First-principles data

## amorphous SnO2, one H2 molecule
rev-vdW-DF2 on r2SCAN+rVV10 geometries results
remark: not checked against measurements; a learned potential made the glass; for the intact gas, which may also react with the glass; in some cells a lower path may be missing
median permeation barrier over 5 cells (highest point on the lowest-barrier path through the glass, relative to the free gas): 2.04 eV
median migration energy Em of 5 model cells (deepest site to the peak of the lowest-barrier path across the glass): 1.61 eV

## adsorbate-free GaSb(110), etch step *SbH + HBr(g) → Br (on 1 Ga) + *SbH-H (HBr splitting its H-Br bond; once the site has reacted with 1 HBr), 1.58 nm² slab model
r2SCAN+rVV10 results
remark: not checked against measurements
E_ads = E(surface + reactant) − E(surface) − E(reactant): -0.75 eV
reaction energy from separated reactants to product: -0.65 eV

## hydroxylated monoclinic HfO2(-111), with 2.3 terminal OH and 2.3 bridging OH per nm², band of the O-H stretch of hydrogen-bonded OH bonded to two Hf (one mode per cell) at the reacting site before the step O-H* + GaEt3 → O-GaEt2* + C2H6, 1.3 nm² cell
PBEsol results
remark: not checked against measurements; rough, from few k-points
IR intensity per cell summed over both in-plane directions: 2500 km/mol

## non-crystalline Al2O3 layer over a non-crystalline SiO2 underlayer, O atom (bonded to 3 Al at 1.80 to 1.81 Å; 2.7 Å from the defect's centre; 0.5 Å into the amorphous Al2O3 from the interface) at interstitial H (charge -1; 1.4 Å into the amorphous SiO2 from the interface) in a stack
HSE06 ΔSCF results
remark: atoms' shifts narrowly missed their lab check; one small model of the interface
O 1s core-level shift with respect to the mean binding energy in the interior of a-Al2O3 without the defect: -0.02 eV